PBEsol predicts that a Zr adatom on Rh(111) has a shortest distance to an Rh atom at the transition state of the lowest-barrier hop of 2.34 Å, a height h at the TS of the most favorable hop, above the top atom of the clean surface of 1.87 Å, a Bader charge at the saddle point for the most favorable hop of 1.27 e and an absolute Hirshfeld spin moment of the adatom at the saddle point of the easiest hop of 0.00 Bohr magnetons.

PBEsol predicts that polar orthorhombic (Pca21) HfO₂ with Ti on 12.5% of the cation sites ((111)-oriented film at +2% epitaxial strain, biaxial, one Hf₂₈Ti₄O₆₄ special quasirandom structure, uniform switching through the Pbcm phase, oxygen ions passing through the cation planes) (remark: not checked against measurements) has a ferroelectric switching barrier of 157.4 meV per formula unit, an E_reversed − E_initial (dopants fixed in place) of 5.6 meV per formula unit and a spontaneous polarization Ps (half the switched charge along c) of 78.3 μC cm⁻².

r2SCAN gives a substitutional ruthenium impurity at the zinc site in zinc oxide (overall spin moment 0 μB when the defect charge is +2, 1 μB when it is +1, metastable arrangement when it is +1) a ΔQ (+2/+1) of 2.80 amu^½ Å and a largest atom displacement on changing charge state, +2/+1 of 0.23 Å.

ωB97M-V/SMD//B3LYP-D4 with no outer waters gives the aqueous conversion of [Co(C3H4N2)2(OH)(H2O)3]⁺ (octahedral, quartet, ligand bound by 2 ring N, protonated at ring N ×2) to [Co(C3H3N2)(C3H4N2)(H2O)4]⁺ (octahedral, quartet, ligand bound by 2 ring N, protonated at ring N) (balanced by liquid water; ligand, in any protonation state: pyrazole) (remark: not checked against measurements) a ΔG°(25 °C) of -0.9 kJ mol⁻¹.

r²SCAN+rVV10 gives Y-doped polar orthorhombic HfO₂ (Pca2₁) with Y on 12.5% of cation sites and charge-compensating vacancies on 3.12% of O sites (εxx = εyy = 0% referred to the polar phase's (001) plane, this phase's own lowest-energy orientation, one SQS realization, Hf₂₈Y₄O₆₂) an Y effective coordination number of 6.8, a mean bond length around Y of 2.285 Å, a Hf effective coordination number of 6.5, a mean bond length around Hf of 2.124 Å, an O effective coordination number of 3.4 and a mean bond length around O of 2.137 Å.

PBEsol predicts that the band of the C-H stretch of CH3 bonded to N (the higher in wavenumber of 2 such; one mode per cell) at the reacting site after the step SiMe2(NMe2)2 → SiMe2(NMe2)* + NMe2* on bare (1̄11) surface of monoclinic HfO₂ (1.3 nm² surface cell) (remark: the product may have lower forms) has a mean length of the bonds involved in the stretch of 1.101 Å.

r2SCAN predicts that vacancy-assisted cadmium migration in nickel monosilicide (space group Pnma) (replacing silicon, paired with a silicon vacancy, b the shortest and c the longest axis) has a Bader charge of Cd in the lowest-energy configuration of 0.34 e, a m_Cd, lowest-energy state of 0 Bohr magnetons, a ground-state relaxation volume of 2.6 Å^3, a shortest Cd–Ni interatomic distance in the most stable configuration of 2.44 Å and a shortest Cd–Si interatomic distance in the most stable configuration of 2.66 Å.

HSE06 on r²SCAN geometries gives heavily selenium-doped 4H-SiC (P6_3mc) with 1.56% carbon-site substitution (7.6×10²⁰ cm⁻³) (periodic array of neutral dopants, hexagonal site beside 4 Si, at the undoped r2SCAN lattice, site symmetry m, no SOC) (remark: not checked against measurements; another form is close in energy, and other methods may prefer it) a dopant-induced shift of the lowest CBM sublevel of -1.164 eV, a spectral weight of the lowest level formed by splitting of the conduction band edge Ec of 12 %, an energy shift on doping of the second-lowest component of the split conduction band minimum of -0.096 eV, a spectral weight of the second-lowest level formed by splitting of the conduction band edge Ec of 16 %, an energy shift upon doping of the third-lowest level of the split conduction band minimum of -0.024 eV and a spectral weight of the third-lowest split conduction-band-edge level of 59 %.

HSE06 predicts that S on O's site in HfZrO4 (space group Pc) (on the O site with 2 Hf + 2 Zr neighbours at a mean 2.19 Å, net spin 0 μB at charge +4 and 1 μB at charge +3, in a metastable form at charge +3) (remark: it has rearranged away from the named sites; one charge is never the lowest (negative U); the carrier changes its orbital on the way; one vibration describes it poorly; such barriers missed their lab check, and real ones can be far lower) has a Marcus barrier height for electron trapping at the defect with charge +4 of 0.01 eV.

HSE06 on r²SCAN geometries predicts that a Ga atom (bonded to 4 O; to 5 O without the defect; 2.24 Å from the defect) at an O vacancy holding one H (charge +1; as H on metal; the missing O was bonded to 3 Ga; nearest metals Ga at 2.0 Å, Ga at 2.1 Å, Ga at 2.2 Å, In at 3.5 Å and In at 3.7 Å) in amorphous indium-gallium oxide (1:5 In:Ga) (remark: such values missed their lab check; a learned potential made the glass; the sign means little, as η is near 1) has a ⁷¹Ga QCC (C_Q) of 20.4 MHz.

PBEsol ΔSCF on r²SCAN geometries predicts that a defect pair of a substitutional gallium impurity at the aluminum site and interstitial nitrogen in aluminum nitride (charge -3, atom: N with 5 Al at 1.77 to 2.03 Å, part of the defect) (remark: such values missed their lab check) has a ΔBE(N 1s) vs. defect-free bulk of -3.54 eV.

ωB97M-V/SMD//B3LYP-D4 with 12 explicit outer waters gives the aqueous half-reaction [Co(C2O4)(H2O)4]⁺ + e⁻ ⇌ [Co(C2O4)(H2O)4] (ligand, in any protonation state: oxalate) (remark: the method's mean absolute error on like measurements is 0.19 V) a standard electrode potential relative to the standard hydrogen electrode (SHE) of 1.53 V.

PBEsol gives the band of the antisymmetric deformation of CH3 bonded to N (11 modes per cell) at the reacting site after the step Mg-O-H* + Hf(NMe2)4 → Mg-O-Hf(NMe2)3* + HNMe2 (earlier: MgCp2 binds at O-H and loses Cp as CpH, then H2O replaces the grafted group's Cp with OH, releasing CpH) on α-cristobalite SiO₂(101) surface with 4.9 single silanol groups per nm² (1.6 nm² surface cell) (remark: not checked against measurements; the product may have lower forms) an infrared intensity per cell for polarization perpendicular to the surface of 31 km/mol.

r2SCAN predicts that a Ga atom (bonded to 4 O; 3.34 Å from the defect) at interstitial H (charge -1; as a hydroxyl; nearest metals Ga at 2.5 Å, Ga at 2.7 Å, Ga at 3.1 Å, Ga at 3.3 Å and Ga at 3.3 Å) in amorphous gallium-zinc oxide (2:1 Ga:Zn) (remark: not checked against measurements; a learned potential made the glass; metals trap two of the electrons; includes a lasting rearrangement of the glass; without the cell's charged background, about 0.2 eV higher per unit of positive charge; with the core hole its sign may differ) has an initial-state gallium 1s core-electron binding energy minus its mean value in the film without defects of -0.24 eV and a Ga 1s BE shift (initial state only, same atom, defective minus pristine) of -0.13 eV.

PBEsol predicts that a single Mo adatom on the Al_0.75Ti_0.25 top layer of Al(111) (remark: not checked against measurements; the added element's arrangement is assumed) has a minimum activation energy for surface diffusion by hopping of 0.989 eV and an activation energy for adatom exchange with a surface atom of 0.717 eV.

RPBE on r²SCAN geometries gives solute Ge atoms in hafnium carbide (space group Fm3̄m) (rich limits from the elemental reference phases or the onset of spontaneous vacancy formation, neglecting secondary compound phases) (remark: the same calculation in r2SCAN missed its lab check) an equilibrium Ea for Hf-vacancy-assisted diffusion from the ground-state site, Hf-rich of 13.68 eV, an equilibrium Ea for C-vacancy-assisted diffusion from the ground-state site, Hf-rich of 3.12 eV, an equilibrium Ea for Hf-vacancy-assisted diffusion from the ground-state site, C-rich of 10.32 eV and an equilibrium Ea for C-vacancy-assisted diffusion from the ground-state site, C-rich of 4.24 eV.

r²SCAN on HSE06 geometries gives a defect pair of a substitutional hafnium impurity at the zirconium site and a substitutional yttrium impurity at the zirconium site in monoclinic zirconia (space group P2₁/c) (charge +1, spin 1, about C1 symmetry, nucleus: Zr with 7 O at 2.09 to 2.18 Å, 2.18 Å from the atom with the most spin) (remark: the sign means little, as η is near 1) a quadrupolar coupling constant of ⁹¹Zr of 21.7 MHz.

r²SCAN ΔSCF gives an O atom (of a hydroxyl; neighbours In at 2.09 Å (which has 6 O), In at 2.23 Å (5 O); H at 0.980 Å; 0.98 Å from the defect) at interstitial H (charge -1; as a hydroxyl; nearest metals Ga at 2.4 Å, In at 2.5 Å, In at 2.6 Å, Ga at 2.6 Å and Ga at 2.8 Å) in amorphous indium-gallium oxide (1:1 In:Ga) (remark: a learned potential made the glass; it may ionize in a larger cell; metals trap two of the electrons, and in HSE06 such forms are almost never as stable as charge +1; includes a lasting rearrangement of the glass; without the cell's charged background, about 0.2 eV higher per unit of positive charge) an O 1s XPS binding energy shift vs. the mean over O atoms in the defect-free film of 0.13 eV.

HSE06 gives a Ga vacancy near the Al₂SiO₅/GaN(0001) interface (depth 4.1 Å in GaN, interface 2 = N-polar (0001̄) GaN meeting Al₂SiO₅, 4 N nearest neighbours) (remark: one site in one model; the defect moves or rebonds away from this site; includes a wider rearrangement of the stack; not converged with the cell's size; an unsure charge correction; this method missed its lab check) a trap energy ET − EV for the +4/+3 transition, with respect to the GaN valence band of 0.50 eV, a depth of the (+4/+3) level below the GaN conduction band minimum of 2.71 eV, an Et − Ev (+4/+3), a-Al₂SiO₅ of 1.45 eV and a CTL (+4/+3) depth below the a-Al₂SiO₅ CBM of 4.27 eV.

optB88-vdW//rev-vdW-DF2 predicts that the reaction (EtCp)* + O* → cyclo[C(CH2CH2)CHCHCHCH]* + OH* on Ir(100) (remark: the same calculation in rev-vdW-DF2 missed its lab check) has a ΔE‡ from the separately adsorbed reactants of 1.01 eV.

ωB97M-V//r²SCAN+rVV10 gives the etch step (*N)2(*NH)Si(NH2) + HF(g) + H2O(g) → (*N)(*NH)SiF(NH2) + *NH + H2O(g) (HF breaking the Si-N back bond (to *N), with H2O as the proton's relay) on β-Si₃N₄(0001) with 6.0 × 10^14 cm⁻² NH₂ and 6.0 × 10^14 cm⁻² NH (1.50 nm² supercell) (remark: r2SCAN+rVV10 missed its lab check on barriers) a barrier height measured from the adsorbed state of 2.33 eV, a transition-state energy relative to the separated reactants of 1.02 eV and a reverse barrier from the adsorbed products of 0.88 eV.

RPBE on r²SCAN geometries gives a substitutional titanium impurity at the iridium site in IrAl (space group Pm3̄m) (remark: not checked against measurements) a defect formation energy of dissolved Ti, chemical potentials fixed by bulk Ti and bulk Ir of 1.40 eV.

r2SCAN predicts that an O atom (bonded to 2 Ga and 1 Zn; 3.05 Å from the defect) at an O vacancy holding one H (charge +1; as H on metal; the missing O was bonded to 1 Ga and 2 Zn; nearest metals Ga at 1.7 Å, Zn at 1.9 Å, Zn at 3.3 Å, Zn at 3.3 Å and Ga at 3.3 Å) in amorphous gallium-zinc oxide (1:2 Ga:Zn) (remark: not checked against measurements; a learned potential made the glass; without the cell's charged background, about 0.2 eV higher per unit of positive charge; with the core hole its sign may differ) has an initial-state oxygen 1s core-electron binding energy minus its mean value in the film without defects of 0.34 eV and an O 1s BE shift (initial state only, same atom, defective minus pristine) of 0.04 eV.

r²SCAN-D4//ωB97X-D3(BJ) predicts that the gas-phase reaction SnCl₂ + HI → SnClI + HCl has a 298 K reaction enthalpy of -13.3 kJ mol⁻¹.